Computed values

We ran PBEsol on ZrNbAs2 in P63mc (remark: without LO-TO splitting) and found that its highest optical phonon frequency at Γ is 277 cm⁻¹.
We ran HISS on VPd2Pt in P4/mmm and found that its average DOS within approximately ±0.2 eV of the Fermi level is 0.392 states/eV per atom, its degree of spin polarisation around E_F is 12.70 %, its G_Hill is 80.22 GPa, its VRH-averaged elastic modulus E is 211.3 GPa, its elastic tensor component C11 is 254.1 GPa and its elastic tensor component C12 is 169.7 GPa.
When VFe3 in Pm-3m (uniaxial [111] strain of +0.5%) is calculated with PBEsol (remark: doubtful), the net magnetic moment μ is 0.67 Bohr magnetons per atom.
We ran r2SCAN on ScRhIn5 in P4/mmm and found that its E_f is -0.46 eV/atom.
We ran r²SCAN+D3(BJ)-ATM on SrZrBi2O8 in C2/m and found that its cell volume per atom is 14.4 A^3/atom.
We ran PBEsol on SrCdOSe in P63mc and found that its elastic tensor component C13 is 40.84 GPa, its elastic tensor component C33 is 72.06 GPa, its elastic tensor component C44 is 25.13 GPa, its Poisson's ratio (Hill) is 0.317, its longitudinal sound speed in the polycrystalline material is 4.031 km s⁻¹ and its polycrystalline transverse sound velocity is 2.085 km s⁻¹.
When Ba2MgH6 in Fm-3m is calculated with PBEsol, the frequency of the lowest Γ-point optical mode (negative values denote imaginary frequencies) is 99.48 cm⁻¹, the orientationally averaged electronic relative permittivity ε_r,∞ is 4.980, the long-wavelength refractive index n_∞ averaged over polarisation directions is 2.232 and the n_e − n_o is 0.000.
When Fe2RuAl3 in P4/mmm is calculated with PBEsol+DMFT, the calculated E_g is 0.00 eV.
We ran r²SCAN+rVV10 on Hf2IrCo3 in R-3m and found that its net magnetic moment μ is 0.66 Bohr magnetons per atom.
When CsGeSb in P3m1 is calculated with BEEF-vdW, the elastic tensor component C44 is 14.77 GPa, the Poisson's ratio (Hill) is 0.253, the longitudinal sound speed in the polycrystalline material is 2.874 km s⁻¹, the polycrystalline transverse sound velocity is 1.654 km s⁻¹ and the Θ_D (elastic) is 162.0 K.
When AuIn2Sn2Sb in R-3m is calculated with optB88-vdW (remark: doubtful: it includes the strain energy of another functional's geometry), the E_f is 0.06 eV/atom.
We ran r2SCAN on Cu2GaAlS2Se2 in C2 and found that its E_f is -0.75 eV/atom.
We ran PBEsol on Ag3Cd2BiO6 in C2/m ((010) biaxial strain, ε = -3%) and found that its frequency of the lowest Γ-point optical mode (negative values denote imaginary frequencies) is 28.80 cm⁻¹.
When Ge4Sn2S4TeSe in Cm is calculated with PBEsol (remark: without LO-TO splitting), the highest optical phonon frequency at Γ is 246 cm⁻¹.
We ran LDA on W2N in P63/mmc (+4.5% biaxial strain in the (10-10) plane) and found that its cell volume per atom is 12.3 A^3/atom.
We ran LDA on TeAsI in P21/m and found that its calculated E_g is 0.85 eV.
We ran SG4 on Ba2CN2BrCl in Cm and found that its cell volume per atom is 25.1 A^3/atom.
We ran PET-OMat-S (machine-learned potential) on Zr2AuAg in Cmmm (at the lattice parameters of Zr2AuZn) (remark: without LO-TO splitting) and found that its highest optical phonon frequency at Γ is 200 cm⁻¹.
When CoPdAs in F-43m is calculated with PBEsol, the cell volume per atom is 14.5 A^3/atom.
We ran HSE06 on VAuGa in P-62m (remark: not the ground state) and found that its cell volume per atom is 16.8 A^3/atom.
When MgTe in F-43m (+1.6% biaxial strain in the (001) plane) is calculated with PBEsol, the long-wavelength refractive index n_∞ averaged over polarisation directions is 2.365 and the n_e − n_o is -0.013.
We ran PBEsol on antifluorite lithia (uniaxial [111] strain of +1.5%) and found that its m_h* (harmonic average over directions) is 1.374 mₑ, its strain energy is 0.622 meV per atom and its longitudinal stress in uniaxial tension (+) or compression (−) is 2.078 GPa.
When AlYO3 in P21/m is calculated with r2SCAN, the m_e* is 0.48 mₑ.
We ran PET-OMAD-S (machine-learned potential) on CaAl2P2 in R-3m and found that its G_Hill is 44.82 GPa, its VRH-averaged elastic modulus E is 110.2 GPa, its elastic tensor component C11 is 143.3 GPa, its elastic tensor component C12 is 32.55 GPa, its elastic tensor component C13 is 35.60 GPa and its elastic tensor component C33 is 119.2 GPa.